Relaxed structures from a DFT study of Nb on Te's site in free-standing monolayer 2H-MoTe2

They can include metastable forms and reference structures, such as a clean host or a free molecule. Learned potentials proposed many of the starting structures, and made any amorphous part.

A slab (Mo36NbTe71, net moment 1 μB), relaxed in HSE06:
108
Lattice="21.0747 0 0 -10.5374 18.2512 0 0 0 20" pbc="T T F"
Te -0.058 2.062 7.989
Te 1.741 5.142 8.237
Te 8.71 17.215 8.235
Te 3.486 1.974 8.331
Te 17.516 2.011 8.276
Te -1.764 5.119 8.277
Te 5.263 5.057 8.336
Te -0.009 8.166 8.32
Te 10.546 14.207 8.335
Te -5.163 17.176 8.277
Te 5.217 17.218 8.319
Te -8.747 17.287 8.33
Te 7.009 2.015 8.392
Te 10.532 2.033 8.391
Te 14.039 2.039 8.383
Te 8.774 5.064 8.399
Te 12.286 5.075 8.401
Te 15.796 5.076 8.363
Te -3.527 8.116 8.384
Te 3.517 8.118 8.365
Te 7.028 8.108 8.384
Te 10.537 8.112 8.392
Te 14.042 8.116 8.401
Te -5.276 11.156 8.391
Te -1.759 11.162 8.381
Te 1.76 11.166 8.371
Te 5.273 11.151 8.372
Te 8.786 11.153 8.384
Te 12.295 11.162 8.399
Te -7.022 14.216 8.392
Te -3.493 14.175 8.392
Te 0.006 14.192 8.377
Te 3.503 14.186 8.371
Te 7.022 14.188 8.364
Te -1.729 17.231 8.393
Te 1.748 17.235 8.38
Mo -0.11 0.206 9.955
Mo -1.639 2.974 9.967
Mo 1.522 3.034 9.957
Mo 5.214 3.06 10.127
Mo 15.84 3.052 10.133
Mo 3.491 6.041 10.105
Mo 0.01 6.114 10.063
Mo 17.57 6.05 10.133
Mo 1.742 9.124 10.14
Mo 5.263 15.222 10.139
Mo 8.807 15.249 10.104
Mo 12.25 15.249 10.126
Mo -6.839 18.144 10.101
Mo 7.003 18.228 10.061
Mo 10.552 0.009 10.179
Mo 8.77 3.03 10.179
Mo 12.289 3.044 10.182
Mo 6.991 6.074 10.164
Mo 10.529 6.092 10.186
Mo 14.058 6.079 10.18
Mo -1.748 9.121 10.152
Mo 5.269 9.126 10.161
Mo 8.783 9.125 10.176
Mo 12.282 9.128 10.186
Mo 15.802 9.129 10.182
Mo -7.021 12.183 10.179
Mo -3.513 12.15 10.179
Mo 0.006 12.168 10.168
Mo 3.522 12.162 10.162
Mo 7.024 12.167 10.161
Mo 10.529 12.201 10.163
Mo -5.24 15.232 10.163
Mo -1.734 15.197 10.176
Mo 1.758 15.203 10.167
Mo -3.518 18.216 10.163
Mo 3.52 18.246 10.151
Nb -0.002 2.027 11.713
Te 3.319 1.996 11.803
Te 17.697 2 11.846
Te -1.665 4.966 11.846
Te 1.673 4.989 11.845
Te 8.809 17.35 11.843
Te -8.85 17.422 11.803
Te 6.957 2.022 11.925
Te 14.091 2.03 11.934
Te 5.217 5.049 11.936
Te 15.834 5.053 11.947
Te -3.494 8.075 11.935
Te 0.002 8.087 11.917
Te 3.492 8.069 11.909
Te 1.764 11.14 11.944
Te 3.528 14.196 11.943
Te 7.052 14.234 11.909
Te -7.054 14.257 11.925
Te 10.529 14.25 11.936
Te 5.291 17.248 11.916
Te 10.531 2.03 11.972
Te 8.754 5.065 11.956
Te 12.294 5.071 11.968
Te 7.011 8.104 11.953
Te 10.528 8.117 11.976
Te 14.049 8.111 11.968
Te -1.747 11.138 11.954
Te -5.274 11.158 11.972
Te 5.272 11.151 11.954
Te 8.781 11.17 11.952
Te 12.284 11.18 11.956
Te -3.505 14.186 11.956
Te 0.014 14.187 11.964
Te -5.22 17.209 12.011
Te -1.744 17.235 11.955
Te 1.774 17.237 11.954

A slab (Mo36NbTe71, charge -1), relaxed in r2SCAN+rVV10:
108
Lattice="21.2375 0 0 -10.6187 18.3922 0 0 0 20" pbc="T T F"
Te -1.812 5.287 8.103
Te -8.674 17.228 8.07
Te 17.599 2.036 8.206
Te 3.481 2.002 8.292
Te 7.053 2.036 8.319
Te 10.597 2.048 8.347
Te 14.135 2.061 8.337
Te 1.722 5.072 8.276
Te 8.805 5.097 8.341
Te 12.353 5.109 8.32
Te 15.91 5.135 8.308
Te 0.009 8.21 8.309
Te 3.526 8.155 8.326
Te 7.047 8.151 8.341
Te 10.586 8.163 8.334
Te 14.138 8.185 8.305
Te -3.557 8.257 8.257
Te -5.287 11.248 8.297
Te 5.312 11.23 8.349
Te 8.833 11.228 8.329
Te 12.384 11.228 8.304
Te -1.739 11.271 8.296
Te 1.795 11.256 8.322
Te -7.008 14.243 8.267
Te -3.486 14.3 8.292
Te 0.039 14.319 8.329
Te 3.572 14.317 8.347
Te 7.105 14.308 8.339
Te 10.639 14.297 8.305
Te -5.25 17.345 8.301
Te -1.738 17.372 8.32
Te 1.785 17.383 8.335
Te 5.305 17.377 8.322
Te 8.827 17.363 8.27
Te -0.131 1.977 8.414
Te 5.246 5.071 8.36
Mo 19.238 3.33 9.914
Mo -10.37 18.102 9.928
Mo -0.061 6.118 10.046
Mo -3.529 6.231 10.041
Mo -8.755 15.294 10.043
Mo -7.099 18.297 10.043
Mo 14.17 0.009 10.13
Mo 17.664 0.05 10.098
Mo 1.69 3.035 10.076
Mo 5.254 2.991 10.111
Mo 8.806 3.055 10.134
Mo 12.369 3.082 10.13
Mo 15.943 3.078 10.093
Mo 3.446 6.111 10.114
Mo 7.037 6.113 10.136
Mo 10.59 6.118 10.127
Mo 14.126 6.147 10.097
Mo -5.312 9.214 10.089
Mo -1.789 9.233 10.081
Mo 1.782 9.214 10.113
Mo 5.286 9.174 10.137
Mo 8.819 9.187 10.128
Mo 12.374 9.196 10.105
Mo -7.06 12.239 10.091
Mo 10.624 12.248 10.101
Mo -3.51 12.271 10.096
Mo 0.023 12.27 10.114
Mo 3.55 12.269 10.135
Mo 7.085 12.263 10.134
Mo -5.265 15.284 10.081
Mo -1.746 15.328 10.113
Mo 1.798 15.345 10.132
Mo 5.346 15.353 10.134
Mo 8.889 15.352 10.099
Mo -3.508 18.389 10.11
Mo 0.012 18.389 10.132
Nb -0.53 1.721 11.221
Te 15.948 5.159 11.845
Te 8.939 17.478 11.839
Te 3.397 1.954 11.869
Te 7.028 2.021 11.923
Te 10.6 2.048 11.919
Te 14.174 2.074 11.905
Te 17.763 2.096 11.891
Te 1.632 5.02 11.891
Te 5.225 5.057 11.891
Te 8.812 5.098 11.925
Te 12.379 5.123 11.917
Te -1.803 5.158 11.865
Te 3.5 8.141 11.922
Te -3.544 8.211 11.886
Te -0.021 8.164 11.851
Te 7.052 8.154 11.93
Te 10.605 8.172 11.907
Te 14.155 8.187 11.889
Te -5.29 11.244 11.887
Te -1.756 11.248 11.898
Te 1.776 11.242 11.92
Te 5.312 11.232 11.923
Te 8.858 11.24 11.915
Te 12.397 11.238 11.894
Te -7.038 14.277 11.879
Te -3.514 14.298 11.901
Te 0.022 14.31 11.911
Te 3.572 14.32 11.923
Te 7.133 14.332 11.912
Te 10.681 14.315 11.859
Te -8.776 17.303 11.903
Te -5.304 17.345 11.855
Te -1.76 17.364 11.918
Te 1.788 17.385 11.93
Te 5.335 17.399 11.926

A slab (Mo36NbTe71, charge -1, net moment 2 μB), relaxed in r2SCAN+rVV10:
108
Lattice="21.2375 0 0 -10.6187 18.3922 0 0 0 20" pbc="T T F"
Te -1.785 5.29 8.071
Te -8.706 17.268 8.076
Te 3.511 2.037 8.243
Te 17.623 2.005 8.161
Te 1.75 5.09 8.242
Te -3.551 8.258 8.239
Te -7.015 14.254 8.241
Te 8.778 17.319 8.158
Te 7.07 2.045 8.305
Te 14.133 2.041 8.303
Te 5.277 5.09 8.344
Te 8.83 5.103 8.324
Te 12.374 5.103 8.31
Te 15.943 5.107 8.328
Te 0.012 8.21 8.313
Te 3.537 8.166 8.305
Te 7.064 8.161 8.325
Te 10.603 8.165 8.334
Te 14.15 8.177 8.289
Te 8.836 11.229 8.31
Te 12.386 11.231 8.29
Te -5.293 11.25 8.304
Te -1.747 11.275 8.283
Te 1.783 11.255 8.31
Te -3.5 14.309 8.284
Te 0.02 14.318 8.334
Te 3.541 14.303 8.327
Te 7.063 14.282 8.305
Te 10.624 14.317 8.33
Te -5.276 17.364 8.314
Te -1.751 17.376 8.311
Te 1.769 17.373 8.327
Te 5.287 17.357 8.343
Te -0.105 1.984 8.411
Te 10.609 2.046 8.351
Te 5.306 11.23 8.352
Mo 19.228 3.329 9.875
Mo 10.717 18.054 9.878
Mo -0.037 6.089 10.027
Mo -3.471 6.237 10.026
Mo -8.724 15.333 10.028
Mo -7.138 18.383 10.029
Mo 7.109 0.014 10.102
Mo 14.138 0.02 10.121
Mo 17.736 0.015 10.064
Mo 5.267 3.006 10.093
Mo 15.946 2.995 10.07
Mo 1.759 3.062 10.053
Mo 8.814 3.069 10.124
Mo 12.403 3.076 10.122
Mo 3.467 6.125 10.092
Mo 7.069 6.125 10.121
Mo 10.609 6.11 10.118
Mo 14.137 6.146 10.087
Mo -5.308 9.196 10.081
Mo -1.801 9.242 10.071
Mo 1.797 9.217 10.101
Mo 5.295 9.164 10.124
Mo 8.826 9.198 10.118
Mo 12.4 9.202 10.098
Mo 10.621 12.233 10.088
Mo -7.079 12.264 10.082
Mo -3.507 12.281 10.09
Mo 0.01 12.258 10.109
Mo 3.526 12.272 10.128
Mo 7.095 12.266 10.123
Mo -5.287 15.277 10.073
Mo -1.769 15.338 10.109
Mo 1.789 15.338 10.128
Mo 5.316 15.298 10.121
Mo 8.796 15.375 10.072
Mo 0.002 18.376 10.127
Nb -0.475 1.771 11.225
Te 15.984 5.118 11.794
Te -0.017 8.155 11.821
Te 10.654 14.346 11.796
Te -5.337 17.367 11.822
Te 3.42 1.999 11.877
Te 7.037 2.035 11.912
Te 10.612 2.05 11.901
Te 14.186 2.059 11.915
Te 17.823 2.057 11.867
Te 1.67 5.031 11.876
Te -1.774 5.134 11.85
Te 5.251 5.076 11.868
Te 8.832 5.105 11.92
Te 12.401 5.118 11.91
Te 3.511 8.143 11.912
Te -3.536 8.204 11.882
Te 7.067 8.161 11.921
Te 10.621 8.175 11.89
Te 14.168 8.176 11.888
Te -5.3 11.246 11.864
Te -1.765 11.247 11.897
Te 1.766 11.235 11.917
Te 5.31 11.231 11.901
Te 8.863 11.244 11.912
Te 12.395 11.245 11.889
Te -7.053 14.294 11.884
Te -3.532 14.307 11.898
Te 0.004 14.308 11.899
Te 3.549 14.308 11.929
Te 7.105 14.319 11.916
Te -8.833 17.355 11.851
Te -1.776 17.371 11.917
Te 1.778 17.378 11.928
Te 5.341 17.388 11.869
Te 8.921 17.464 11.872

A slab (Mo36NbTe71, charge -1), relaxed in HSE06:
108
Lattice="21.0747 0 0 -10.5374 18.2512 0 0 0 20" pbc="T T F"
Te -1.801 5.239 8.113
Te -8.601 17.093 8.074
Te 17.446 2.019 8.207
Te 3.459 1.984 8.295
Te 7 2.019 8.323
Te 14.015 2.042 8.343
Te 1.714 5.035 8.273
Te 8.734 5.058 8.348
Te 12.251 5.069 8.324
Te 15.782 5.095 8.316
Te 0.01 8.14 8.318
Te 3.5 8.093 8.333
Te 6.992 8.089 8.346
Te 10.5 8.1 8.34
Te 14.025 8.121 8.306
Te -3.53 8.194 8.256
Te 8.761 11.142 8.335
Te 12.285 11.141 8.304
Te -5.246 11.159 8.298
Te -1.723 11.182 8.298
Te 1.783 11.168 8.328
Te -6.952 14.131 8.269
Te -3.456 14.188 8.293
Te 0.041 14.207 8.337
Te 7.05 14.202 8.345
Te 10.554 14.188 8.31
Te -5.204 17.209 8.304
Te -1.723 17.237 8.326
Te 1.769 17.247 8.341
Te 5.261 17.245 8.333
Te 8.76 17.24 8.289
Te -0.131 1.967 8.425
Te 10.51 2.031 8.356
Te 5.206 5.034 8.369
Te 5.27 11.144 8.36
Te 3.545 14.208 8.357
Mo 19.069 3.292 9.916
Mo -10.274 17.969 9.932
Mo -0.056 6.059 10.044
Mo -3.506 6.189 10.036
Mo -8.688 15.169 10.039
Mo -7.037 18.151 10.039
Mo 14.053 0.008 10.132
Mo 17.518 0.065 10.101
Mo 1.687 3.023 10.068
Mo 5.217 2.966 10.109
Mo 8.734 3.033 10.133
Mo 12.269 3.061 10.13
Mo 15.808 3.051 10.092
Mo 3.417 6.065 10.114
Mo 6.985 6.069 10.137
Mo 10.506 6.07 10.125
Mo 14.01 6.101 10.092
Mo -5.272 9.14 10.081
Mo 1.77 9.143 10.112
Mo 5.248 9.101 10.138
Mo 8.749 9.118 10.128
Mo 12.277 9.127 10.1
Mo -1.78 9.161 10.076
Mo -7.008 12.142 10.083
Mo -3.481 12.175 10.089
Mo 0.023 12.171 10.112
Mo 3.52 12.175 10.136
Mo 7.031 12.173 10.134
Mo 10.542 12.154 10.098
Mo -5.22 15.163 10.075
Mo -1.734 15.207 10.111
Mo 1.783 15.228 10.134
Mo 5.307 15.237 10.136
Mo 8.822 15.232 10.099
Mo -3.478 18.248 10.107
Mo 0.012 18.245 10.132
Nb -0.527 1.704 11.209
Te 15.82 5.123 11.83
Te -0.023 8.094 11.836
Te 10.601 14.205 11.849
Te -5.259 17.207 11.843
Te 8.867 17.346 11.83
Te 3.375 1.935 11.855
Te 6.973 2.003 11.915
Te 10.513 2.032 11.91
Te 14.054 2.058 11.899
Te 17.605 2.084 11.894
Te 1.621 4.981 11.887
Te 5.185 5.018 11.881
Te -1.798 5.118 11.85
Te 8.742 5.059 11.919
Te 12.28 5.086 11.91
Te -3.519 8.149 11.875
Te 3.472 8.078 11.916
Te 6.998 8.092 11.925
Te 10.523 8.111 11.897
Te 14.044 8.125 11.877
Te 5.272 11.145 11.916
Te -5.251 11.155 11.871
Te -1.744 11.158 11.887
Te 1.761 11.153 11.914
Te 8.791 11.155 11.907
Te 12.302 11.152 11.882
Te -6.981 14.163 11.864
Te -3.488 14.184 11.89
Te 0.019 14.197 11.901
Te 3.545 14.211 11.917
Te 7.08 14.224 11.907
Te -8.696 17.16 11.895
Te -1.748 17.228 11.909
Te 1.77 17.25 11.926
Te 5.289 17.269 11.92

A slab (Mo36NbTe71, charge -1, net moment 2 μB), relaxed in HSE06:
108
Lattice="21.0747 0 0 -10.5374 18.2512 0 0 0 20" pbc="T T F"
Te -1.771 5.249 8.076
Te -8.647 17.139 8.084
Te 3.489 2.026 8.241
Te 17.491 1.983 8.159
Te 1.742 5.057 8.24
Te -3.523 8.198 8.241
Te -6.96 14.146 8.242
Te 8.704 17.183 8.15
Te 7.015 2.028 8.311
Te 14.022 2.02 8.299
Te 8.76 5.062 8.329
Te 12.279 5.062 8.309
Te 15.827 5.067 8.345
Te 0.01 8.141 8.336
Te 3.508 8.105 8.31
Te 7.008 8.095 8.329
Te 10.521 8.101 8.349
Te 14.041 8.112 8.29
Te 8.767 11.14 8.309
Te 12.29 11.143 8.29
Te -5.255 11.164 8.322
Te -1.737 11.188 8.287
Te 1.766 11.166 8.314
Te -3.476 14.199 8.287
Te 0.014 14.206 8.348
Te 3.505 14.189 8.323
Te 7.002 14.168 8.3
Te 10.544 14.209 8.346
Te -5.246 17.235 8.338
Te -1.743 17.242 8.314
Te 1.749 17.235 8.324
Te -0.101 1.971 8.438
Te 10.525 2.029 8.366
Te 5.234 5.05 8.369
Te 5.262 11.14 8.366
Te 5.246 17.221 8.358
Mo 19.065 3.307 9.876
Mo 10.615 17.897 9.88
Mo 3.431 0.006 10.032
Mo 1.775 3.057 10.05
Mo -0.034 6.02 10.03
Mo -3.429 6.201 10.027
Mo -8.643 15.223 10.029
Mo 7.06 0.019 10.105
Mo 14.012 0.018 10.115
Mo 17.618 0.015 10.066
Mo 5.227 2.966 10.098
Mo 8.737 3.05 10.126
Mo 15.823 2.956 10.063
Mo 12.316 3.056 10.117
Mo 3.426 6.088 10.097
Mo 7.025 6.083 10.125
Mo 10.528 6.051 10.117
Mo 14.02 6.103 10.083
Mo 5.254 9.082 10.126
Mo 8.749 9.131 10.117
Mo 12.313 9.135 10.095
Mo 15.806 9.113 10.08
Mo -1.8 9.179 10.074
Mo 1.791 9.151 10.104
Mo 10.538 12.126 10.084
Mo -3.473 12.193 10.091
Mo 0.007 12.153 10.11
Mo 3.487 12.181 10.126
Mo 7.048 12.174 10.118
Mo 14.037 12.176 10.08
Mo -5.25 15.147 10.074
Mo -1.768 15.225 10.11
Mo 1.779 15.223 10.125
Mo 5.265 15.163 10.116
Mo 8.712 15.261 10.065
Mo -0.001 18.223 10.125
Nb -0.491 1.745 11.226
Te 15.864 5.076 11.772
Te -0.019 8.087 11.804
Te -5.263 11.158 11.847
Te 10.57 14.237 11.772
Te -8.775 17.222 11.848
Te -5.306 17.236 11.804
Te 5.294 17.249 11.846
Te 3.393 1.987 11.88
Te 6.985 2.018 11.914
Te 10.533 2.033 11.883
Te 14.076 2.039 11.906
Te 17.685 2.036 11.871
Te 1.66 4.995 11.879
Te 5.209 5.036 11.854
Te -1.763 5.093 11.85
Te 8.766 5.065 11.919
Te 12.308 5.077 11.904
Te -3.51 8.144 11.882
Te 3.483 8.084 11.914
Te 7.014 8.099 11.919
Te 10.54 8.111 11.873
Te 14.058 8.11 11.883
Te 1.75 11.149 11.915
Te 5.269 11.145 11.884
Te -1.754 11.162 11.897
Te 8.794 11.158 11.905
Te 12.297 11.158 11.884
Te -7 14.183 11.884
Te -3.507 14.197 11.897
Te 0 14.197 11.883
Te 3.516 14.195 11.924
Te 7.044 14.205 11.907
Te -1.765 17.237 11.914
Te 1.759 17.241 11.924
Te 8.845 17.321 11.882

A slab (Mo36NbTe71, charge -2, net moment 1 μB), relaxed in r2SCAN+rVV10:
108
Lattice="21.2375 0 0 -10.6187 18.3922 0 0 0 20" pbc="T T F"
Te -1.801 5.326 8.06
Te -8.677 17.235 8.062
Te 3.488 2.007 8.28
Te 7.06 2.036 8.311
Te 10.608 2.047 8.337
Te 17.675 2.033 8.262
Te 14.162 2.052 8.326
Te 1.712 5.084 8.281
Te 8.815 5.096 8.331
Te 12.372 5.102 8.318
Te 15.935 5.123 8.302
Te 0.009 8.233 8.295
Te 3.524 8.162 8.311
Te 7.051 8.151 8.331
Te 10.595 8.161 8.324
Te 14.147 8.179 8.297
Te -3.555 8.264 8.257
Te 5.307 11.229 8.337
Te 8.835 11.229 8.319
Te 12.387 11.228 8.297
Te -5.29 11.251 8.289
Te -1.747 11.28 8.284
Te 1.784 11.261 8.308
Te -7.01 14.247 8.257
Te -3.494 14.305 8.285
Te 0.026 14.321 8.316
Te 3.551 14.305 8.328
Te 7.088 14.304 8.327
Te 10.634 14.304 8.303
Te -5.256 17.35 8.296
Te 5.268 17.347 8.276
Te -1.745 17.373 8.308
Te 1.775 17.38 8.328
Te 8.828 17.354 8.262
Te -0.112 1.979 8.401
Te 5.246 5.072 8.35
Mo -1.884 3.425 9.92
Mo -10.366 18.113 9.921
Mo -3.511 6.233 10.034
Mo -0.088 6.156 10.034
Mo -8.746 15.3 10.035
Mo -7.103 18.305 10.035
Mo 1.701 3.026 10.069
Mo 5.262 2.992 10.1
Mo 8.818 3.055 10.123
Mo 12.388 3.067 10.119
Mo 15.949 3.075 10.089
Mo 3.453 6.127 10.1
Mo 7.043 6.11 10.124
Mo 10.599 6.116 10.116
Mo 14.148 6.144 10.09
Mo -5.315 9.222 10.082
Mo 1.784 9.227 10.101
Mo 5.285 9.174 10.123
Mo 8.827 9.186 10.116
Mo 12.382 9.192 10.096
Mo -1.785 9.252 10.072
Mo -7.06 12.244 10.083
Mo 10.625 12.246 10.09
Mo -3.514 12.277 10.087
Mo 0.012 12.276 10.103
Mo 3.536 12.266 10.12
Mo 7.08 12.259 10.12
Mo -5.269 15.286 10.073
Mo -1.752 15.331 10.103
Mo 1.784 15.335 10.118
Mo 5.31 15.338 10.118
Mo 8.867 15.341 10.089
Mo 6.982 18.336 10.079
Mo -3.506 18.389 10.101
Mo 0.002 18.387 10.12
Mo 3.55 18.387 10.118
Nb -0.502 1.754 11.222
Te 17.828 2.072 11.819
Te 15.969 5.148 11.84
Te -0.016 8.186 11.844
Te 10.673 14.32 11.84
Te -5.308 17.351 11.844
Te 8.938 17.468 11.82
Te 3.403 1.961 11.866
Te 7.036 2.024 11.91
Te 10.61 2.046 11.906
Te 14.193 2.06 11.896
Te 1.63 5.034 11.865
Te 5.225 5.06 11.876
Te 8.819 5.098 11.913
Te 12.394 5.115 11.9
Te -1.789 5.202 11.894
Te 3.501 8.148 11.91
Te -3.541 8.22 11.872
Te 7.054 8.154 11.912
Te 10.611 8.17 11.896
Te 14.161 8.182 11.882
Te -5.293 11.249 11.88
Te 1.768 11.248 11.909
Te 5.307 11.231 11.907
Te 8.857 11.241 11.9
Te 12.397 11.238 11.882
Te -1.761 11.258 11.891
Te -7.04 14.281 11.873
Te -3.519 14.304 11.891
Te 0.012 14.312 11.901
Te 3.553 14.308 11.912
Te 7.11 14.327 11.896
Te -8.779 17.308 11.895
Te -1.764 17.365 11.91
Te 1.779 17.381 11.911
Te 5.3 17.365 11.94

A slab (Mo36NbTe71, charge +1), relaxed in HSE06:
108
Lattice="21.0747 0 0 -10.5374 18.2512 0 0 0 20" pbc="T T F"
Te 3.568 2.006 8.13
Te 17.492 2.008 8.12
Te -1.779 5.134 8.124
Te 1.765 5.129 8.13
Te -8.737 17.186 8.124
Te 8.73 17.187 8.121
Te 14.014 2.023 8.247
Te 7.003 14.167 8.249
Te 7.042 2.022 8.255
Te 10.527 2.024 8.315
Te 5.252 5.061 8.324
Te 8.775 5.068 8.273
Te 12.28 5.068 8.27
Te 15.805 5.064 8.315
Te -3.531 8.133 8.252
Te -0.007 8.108 8.325
Te 3.516 8.129 8.257
Te 7.02 8.108 8.274
Te 10.528 8.107 8.314
Te 14.037 8.111 8.269
Te -5.277 11.149 8.315
Te 5.26 11.146 8.317
Te 8.773 11.143 8.271
Te 12.286 11.143 8.27
Te -1.764 11.156 8.27
Te 1.748 11.155 8.271
Te -7.016 14.168 8.252
Te -3.514 14.187 8.27
Te -0.009 14.19 8.315
Te 3.497 14.185 8.267
Te 10.531 14.197 8.316
Te -5.276 17.233 8.324
Te -1.759 17.229 8.27
Te 1.74 17.228 8.266
Te 5.263 17.234 8.316
Te -0.007 2.024 8.399
Mo 1.945 3.151 9.933
Mo 19.112 3.155 9.925
Mo 10.532 18.017 9.926
Mo 3.398 0.056 10.011
Mo 17.666 0.06 10.003
Mo 5.248 2.953 10.042
Mo 15.81 2.956 10.033
Mo -0.009 5.956 10.012
Mo -3.442 6.111 10.036
Mo 3.424 6.109 10.043
Mo -8.723 15.257 10.036
Mo 8.709 15.256 10.034
Mo 7.054 0.027 10.066
Mo 14.006 0.026 10.058
Mo 8.743 3.056 10.077
Mo 12.314 3.055 10.072
Mo 7.045 6.096 10.071
Mo 10.529 6.051 10.077
Mo 14.012 6.097 10.065
Mo -1.809 9.139 10.065
Mo 1.794 9.138 10.067
Mo 5.261 9.085 10.078
Mo 8.748 9.135 10.078
Mo 12.309 9.135 10.076
Mo 15.796 9.087 10.073
Mo -0.008 12.13 10.077
Mo 10.53 12.128 10.066
Mo -3.493 12.179 10.077
Mo 3.477 12.179 10.077
Mo 7.046 12.179 10.073
Mo 14.012 12.179 10.074
Mo -5.283 15.158 10.064
Mo -1.792 15.221 10.076
Mo 1.776 15.221 10.074
Mo 5.269 15.159 10.059
Mo -0.008 18.215 10.075
Nb -0.017 2.02 11.202
Te 10.53 2.025 11.836
Te 17.607 2.02 11.844
Te -1.738 5.025 11.85
Te 5.233 5.049 11.785
Te 15.824 5.05 11.777
Te -0.009 8.057 11.778
Te 10.53 8.107 11.843
Te -5.28 11.147 11.836
Te 5.263 11.149 11.837
Te -0.007 14.191 11.837
Te 10.529 14.221 11.778
Te -8.811 17.276 11.849
Te -5.32 17.257 11.777
Te 5.307 17.26 11.767
Te 8.797 17.282 11.845
Te 3.452 2.017 11.853
Te 7.005 2.024 11.874
Te 14.054 2.024 11.865
Te 1.716 5.022 11.854
Te 8.769 5.067 11.879
Te 12.292 5.066 11.875
Te -3.516 8.096 11.87
Te 3.499 8.096 11.875
Te 7.016 8.102 11.88
Te 14.042 8.101 11.875
Te -1.763 11.142 11.877
Te 1.748 11.143 11.877
Te 8.777 11.154 11.876
Te 12.281 11.152 11.876
Te -7.04 14.2 11.87
Te -3.526 14.195 11.877
Te 3.511 14.197 11.873
Te 7.024 14.202 11.866
Te -1.769 17.235 11.876
Te 1.757 17.236 11.872

A slab (Mo36NbTe71, net moment 1 μB), relaxed in HSE06:
108
Lattice="21.0747 0 0 -10.5374 18.2512 0 0 0 20" pbc="T T F"
Te -1.789 5.222 8.106
Te -8.632 17.122 8.082
Te 3.49 2.015 8.246
Te 17.463 2.007 8.165
Te -6.963 14.138 8.247
Te 8.717 17.195 8.184
Te 7.012 2.029 8.315
Te 14.021 2.04 8.319
Te 1.734 5.044 8.252
Te 8.75 5.063 8.331
Te 12.261 5.067 8.31
Te 15.792 5.086 8.313
Te 0.01 8.129 8.327
Te 3.506 8.096 8.32
Te 7.001 8.094 8.332
Te 10.509 8.1 8.334
Te 14.029 8.116 8.293
Te -3.53 8.183 8.251
Te 8.762 11.138 8.313
Te 12.285 11.139 8.291
Te -5.253 11.158 8.3
Te -1.733 11.178 8.29
Te 1.774 11.162 8.318
Te -3.472 14.194 8.287
Te 0.025 14.205 8.336
Te 3.527 14.198 8.333
Te 7.029 14.181 8.319
Te 10.547 14.189 8.311
Te -5.231 17.229 8.318
Te -1.735 17.242 8.314
Te 1.76 17.245 8.327
Te 5.252 17.235 8.326
Te -0.099 1.966 8.426
Te 10.517 2.032 8.35
Te 5.229 5.048 8.36
Te 5.265 11.139 8.352
Mo 19.067 3.263 9.904
Mo 10.665 17.923 9.889
Mo -0.039 6.023 10.039
Mo -3.488 6.17 10.03
Mo -8.683 15.19 10.024
Mo -7.077 18.239 10.031
Mo 7.056 0.01 10.102
Mo 14.047 0.018 10.113
Mo 17.574 0.047 10.058
Mo 1.755 3.03 10.055
Mo 5.221 2.976 10.1
Mo 8.742 3.045 10.125
Mo 15.825 3.021 10.073
Mo 12.288 3.059 10.118
Mo 3.43 6.069 10.104
Mo 7.008 6.077 10.127
Mo 10.516 6.065 10.116
Mo 14.015 6.097 10.084
Mo 1.779 9.139 10.106
Mo 5.252 9.093 10.128
Mo 8.752 9.124 10.117
Mo 12.289 9.128 10.092
Mo 15.8 9.126 10.076
Mo -1.789 9.156 10.073
Mo 10.534 12.143 10.084
Mo -3.484 12.179 10.085
Mo 0.013 12.16 10.106
Mo 3.509 12.176 10.125
Mo 7.038 12.168 10.119
Mo 14.05 12.158 10.074
Mo -5.248 15.16 10.068
Mo -1.752 15.218 10.104
Mo 1.783 15.226 10.121
Mo 5.292 15.211 10.114
Mo 8.78 15.252 10.073
Mo 0.005 18.24 10.122
Nb -0.427 1.774 11.22
Te -1.788 5.097 11.847
Te 15.828 5.1 11.812
Te -0.02 8.083 11.821
Te 10.582 14.215 11.811
Te -8.748 17.193 11.849
Te -5.29 17.227 11.818
Te 8.844 17.333 11.847
Te 3.404 1.968 11.879
Te 6.984 2.014 11.909
Te 10.524 2.033 11.896
Te 17.63 2.049 11.876
Te 14.068 2.053 11.892
Te 1.652 4.986 11.883
Te 5.209 5.033 11.87
Te 8.758 5.065 11.917
Te 12.29 5.082 11.904
Te -3.521 8.136 11.871
Te 3.481 8.079 11.911
Te 7.009 8.098 11.918
Te 10.53 8.111 11.884
Te 14.046 8.118 11.876
Te 5.27 11.145 11.899
Te -5.261 11.155 11.857
Te -1.753 11.155 11.886
Te 1.756 11.15 11.909
Te 8.791 11.155 11.902
Te 12.296 11.154 11.876
Te -7 14.173 11.866
Te -3.504 14.191 11.885
Te 0.01 14.198 11.886
Te 3.535 14.207 11.911
Te 7.065 14.216 11.893
Te -1.756 17.234 11.907
Te 1.77 17.249 11.914
Te 5.303 17.266 11.872
